DFT results

## Cu2InTe2S (#9)
r2SCAN+rVV10 results
density of states at the Fermi level: 0.49 per eV per atom

## Ti3NbMn (#12)
r2SCAN meta-GGA results
density of states at the Fermi level: 0.92 per eV per atom

## HfTi2Fe4As4 (#6)
r2SCAN meta-GGA results
density of states at the Fermi level: 0.40 per eV per atom

## LaMg8 (#139)
r2SCAN meta-GGA results
density of states at the Fermi level: 0.30 per eV per atom

## Hf4NbSn3 (I4/mcm)
r2SCAN meta-GGA results
density of states at the Fermi level: 0.66 per eV per atom

## Ba2InGe2 (#12)
r2SCAN meta-GGA results
density of states at the Fermi level: 0.51 per eV per atom

## Sc5Pd2Bi (#140)
r2SCAN meta-GGA results
density of states at the Fermi level: 0.64 per eV per atom

## K6TcP4 (#186)
r2SCAN+rVV10 results
density of states at the Fermi level: 0.46 per eV per atom

## La3CoGa10 (#47)
r2SCAN meta-GGA results
density of states at the Fermi level: 0.33 per eV per atom

## NbWFe4 (#216)
r2SCAN meta-GGA results
density of states at the Fermi level: 0.59 per eV per atom

## Ba12IrAg6 (#148)
r2SCAN meta-GGA results
density of states at the Fermi level: 0.66 per eV per atom

## Ti3Cu2Ga (#123)
r2SCAN meta-GGA results
density of states at the Fermi level: 0.60 per eV per atom